formula & space group & method & distance between the nearest gold and oxygen atoms [Å] & distance between the nearest sodium and oxygen atoms [Å] & distance between the nearest sodium and selenium atoms [Å] \\
\hline
tetragonal Na$_5$AuO$_2$Se & P4/mmm, no. 123 & DFT-r2SCAN & 2.00 & 2.26 & 3.06 \\